When Au substituting for Si at the Σ13 (510)[001] symmetric tilt grain boundary in diamond-cubic Si (substituting for Si 0.3 Å from the boundary plane, charge 0, one solute atom per 1.51 nm²) is calculated with r2SCAN (remark: not checked against measurements), the ΔE_seg (bulk Si substitutional reference, negative = exothermic segregation) is -0.58 eV.